Calculated properties

Compound; Symmetry; Functional; Remark; E_mix (ref. LaY5N6 and LaLu5N6, both C2/m) [meV/atom]
LaY3Lu2N6; C2, No. 5; r²SCAN; doubtful: the cell and its end members may not have kept one structure; 6.646